Computed values

optB88-vdW//r2SCAN+rVV10 predicts that the reaction Si2Cl6 → Si2Cl5* + Cl* on clean copper (111) surface (0.88 nm² cell) (remark: r2SCAN+rVV10 missed its lab check on barriers) has a transition-state energy (relative to the separated reactants) of 0.13 eV.
RPBE on rescaled r2SCAN geometries gives an unsupported 1.36-nm-thick nanosheet with (110) faces, made of WSi2 in I4/mmm (6 atomic layers, 300 K, current along [1-10]) (remark: not checked against measurements) a ballistic conductance per width (Fermi level shifted by -0.2 eV) of 7.33 G₀/nm, a ballistic conductance per width (Fermi level shifted by -0.1 eV) of 7.48 G₀/nm, a ballistic conductance per width (Fermi level shifted by +0.1 eV) of 7.82 G₀/nm and a ballistic conductance per width (Fermi level shifted by +0.2 eV) of 7.86 G₀/nm.